{"compound": "α-GaN", "system": "complex of Be replacing Ga and P replacing N, defect charge of +1", "method": "r2SCAN", "remark": "such values missed their lab check", "initial-state shift in N 1s core-electron binding energy (ΔCEBE) from its perfect-crystal value, for a single atom 5.2 Å from the defect center [eV]": 0.70}
{"compound": "zinc-blende BN", "system": "complex of S replacing N and a missing B atom, defect charge of -2", "method": "r2SCAN", "remark": "such values missed their lab check", "initial-state chemical shift of the N 1s binding energy with respect to the defect-free host, averaged over 3 atoms located 2.0 Å from the center of the defect [eV]": -3.63}
{"compound": "wurtzite AlN", "space_group": "P63mc", "system": "Ge on Al's site next to Y on Al's site, charge +1", "method": "r2SCAN", "remark": "such values missed their lab check", "initial-state N 1s core-level binding energy shift relative to the pristine crystal for an atom 3.3 Å from the defect center (higher value of 2 inequivalent site types at that distance) [eV]": 1.26, "initial-state shift in N 1s core-electron binding energy (ΔCEBE) from its perfect-crystal value, for a single atom 3.6 Å from the defect center [eV]": -0.12}